Hf-substituted perovskite SrTiO3 (1 Hf on Ti sites per 4 formula units), single-domain (110) thin film, 0% in-plane biaxial strain, P1 structure, pseudocubic notation with a ≤ b, 0 K, strain held fixed by GGA-PBEsol (remark: the same calculation in r2SCAN+rVV10 missed its lab check; a very soft mode makes the permittivity uncertain normal to the film; for one orientation of the dopants; the cell is polar, so this may be a frozen ferroelectric's response; omits the quantum motion that keeps real SrTiO3 non-polar) => mean static permittivity 78.8, static permittivity normal to the film 82.6, static permittivity along a 84.6, static permittivity along b 97.6, static permittivity along c 54.3
interstitial Ni inside the layer in free-standing monolayer InSe by r2SCAN+rVV10 (remark: not checked against measurements) => binding energy of the free neutral atom to the sheet (positive if bound) 3.75 eV
isolated neutral Kr–Xe atom pair, putative electronic ground state by scalar-relativistic r2SCAN => energy of the next electron configuration found above the lowest (0.45 Å apart) 0.88 eV, energy of the next electron configuration found above the lowest (0.5 Å apart) 0.32 eV, energy of the next electron configuration found above the lowest (0.6 Å apart) 0.74 eV, energy of the next electron configuration found above the lowest (0.7 Å apart) 0.77 eV, energy of the next electron configuration found above the lowest (0.8 Å apart) 0.72 eV, energy of the next electron configuration found above the lowest (0.9 Å apart) 0.68 eV
aminated (001) surface of monoclinic HfO2 with 3.8 bridging NH2 and 3.8 bridging OH groups per nm², surface O atom (bonded to H and 2 Hf, and to Hf of the adsorbate; donating an H bond to O; 0.9 Å below the adsorbate-free surface's top heavy atom) beside the adsorbed product of the step N-H* + HfCl4 → N-HfCl3* + HCl, adsorption density 0.95 nm⁻² by r2SCAN+rVV10 (remark: the surface is metastable, as it has a lower form; the product may have lower forms) => bond length O-H 0.97 Å, shortest bond length O-Hf 2.23 Å, longest bond length O-Hf 2.24 Å, bond length O-Hf (to the adsorbate) 2.35 Å, hydrogen-bond length from H to its acceptor (donated to O) 2.07 Å
arsenic selenide in C2/m, P_Se center, 4i Wyckoff site, 3 As neighbours, mean distance 2.64 Å, most favourable growth conditions, Δμ_P = 0 eV and Δμ_Se = -0.2 eV relative to the elemental phases by r2SCAN+rVV10 with HSE06 band edges (remark: not checked against measurements) => formation energy with Fermi level at valence band top (charge +1) 0.75 eV, formation energy with Fermi level at valence band top (charge -1) 1.07 eV, formation energy with Fermi level in mid gap 0.54 eV
bare TiN(100), reaction Si(nPr)Cl3 → SiC3H7Cl2* + Cl* (Si(nPr)Cl3 = trichloro(propyl)silane), 1.16 nm² cell, gas at 10 Pa by transition-state theory on optB88-vdW//r2SCAN+rVV10 (remark: r2SCAN+rVV10 missed its lab check on sticking probabilities; its electronic state is in doubt; with estimated vibrations) => log10 of the net rate per site in s⁻¹, ignoring competing reactions (150 °C) -1.9, log10 of the net rate per site in s⁻¹, ignoring competing reactions (250 °C) 0.9, log10 of the net rate per site in s⁻¹, ignoring competing reactions (350 °C) 2.1, log10 of the net rate per site in s⁻¹, ignoring competing reactions (450 °C) 1.7
α-aluminium fluoride in R-3c, Zn_Al center by r²SCAN => distance from the Zn atom to its nearest neighbour, F (charge 0) 1.84 Å, displacement of the Zn atom from the lattice site (charge 0) 0.00 Å
zinc-blende AlP in F-43m, Zr on Al's site, charge +1 by r²SCAN => distance from Zr to P (the 4 nearest P) 2.51 Å, stretching force constant between Zr and P (the 4 nearest P) 8.9 eV/Å²
insertion reaction MoO2F2 + SiCl2 → MoO2(SiCl2F)F in the gas phase by ωB97X-D3(BJ) (remark: a species has a lower, rearranged form) => Mo-F distance (broken bond, in the product) 3.48 Å, Mo-F Mayer bond order (broken bond, in the product) 0.00, Mo-Si distance (new bond in the product) 2.54 Å, Mo-Si Mayer bond order (new bond in the product) 0.90, Si-F distance (new bond in the product) 1.58 Å, Si-F Mayer bond order (new bond in the product) 1.19
beta-silicon nitride, nearest-neighbor Ge_Si–V_N pair, net charge -2, electron spin 1/2, host N site with 3 bonds to Si averaging 1.74 Å, symmetry close to Cs by PBEsol on HSE06 geometries => net spin on all the Ge atoms 0.30 electrons, net spin on all the N atoms 0.37 electrons, net spin on all the Si atoms 0.33 electrons
low-cristobalite SiO2(101) with 4.9 single silanol groups per square nanometre, reaction O-Hf(MeCp)2(OMe)* + H2S → O-Hf(MeCp)2(SH)* + MeOH (co-reactant's ligand exchange; following O-H* + Hf(MeCp)2Me(OMe) → O-Hf(MeCp)2(OMe)* + CH4; the grafted Hf is bonded to one O of the surface), surface supercell of 1.63 nm² by rev-vdW-DF2//r2SCAN+rVV10 (remark: r2SCAN+rVV10 missed its lab check on barriers; a higher saddle may lie on the way) => activation barrier (from the adsorbed state) 1.06 eV, transition-state energy (relative to the separated reactants) 0.64 eV, reverse barrier (from the adsorbed products) 1.01 eV, overall barrier (largest rise from any state to a later one, desorption included) 1.06 eV
Pb-doped m-Hf0.5Zr0.5O2 (P21/c), 9.38 cat% Pb, with 4.69% compensating O vacancies, zero external stress, random alloy modelled by one Zr15Hf14Pb3O61 SQS by r2SCAN+rVV10 => effective coordination number of Pb 5.2, mean bond length of Pb 2.417 Å, effective coordination number of Hf 6.3, mean bond length of Hf 2.112 Å, effective coordination number of Zr 6.4, mean bond length of Zr 2.134 Å